[rev-vdW-DF2] elementary step NH₃* → NH₂* + H* on the Al/Cu-terminated η2-CuAl(001) surface, with cell axes ordered b < c < a: N–H distance in the transition state, breaking bond = 1.57 Å, absolute value of the transition-state imaginary frequency, frozen slab = 1121 cm-1, Q_ads^TS (Bader, net) = -0.91 e, change in forward activation energy on including zero-point energy = -0.23 eV
[rev-vdW-DF2] reaction Hf(NH2)CpCl* → HfCp(NH)Cl* + H* on Hf/N-terminated HfN(100) (remark: the barrier may be too low, as DFT didn't follow the whole path): N–H distance in the transition state, breaking bond = 1.35 Å, absolute value of the transition-state imaginary frequency, frozen slab = 1445 cm-1, Q_ads^TS (Bader, net) = -0.64 e, change in forward activation energy on including zero-point energy = -0.15 eV
[rev-vdW-DF2] conversion of adsorbed NH₃ and adsorbed iodine into adsorbed NH₂ and adsorbed HI on Mo(111) (remark: the barrier may be too low, as DFT didn't follow the whole path; the saddle is mainly another motion than the bond's breaking): N–H distance in the transition state, breaking bond = 2.99 Å, hydrogen-iodine distance in the activated complex (bond being formed) = 1.80 Å, absolute value of the transition-state imaginary frequency, frozen slab = 105 cm-1, Q_ads^TS (Bader, net) = -0.70 e, change in forward activation energy on including zero-point energy = -0.27 eV
[rev-vdW-DF2] the reaction CNH2* → CNH* + H* on Al-terminated NiAl(100): N–H distance in the transition state, breaking bond = 1.50 Å, absolute value of the transition-state imaginary frequency, frozen slab = 1249 cm-1, Q_ads^TS (Bader, net) = -2.39 e, change in forward activation energy on including zero-point energy = -0.19 eV
[rev-vdW-DF2] decomposition of chemisorbed or physisorbed CHNH₂ to surface-bound CHNH and H on Al/Ru-terminated RuAl(110): N–H distance in the transition state, breaking bond = 1.39 Å, absolute value of the transition-state imaginary frequency, frozen slab = 1437 cm-1, Q_ads^TS (Bader, net) = -0.66 e, change in forward activation energy on including zero-point energy = -0.20 eV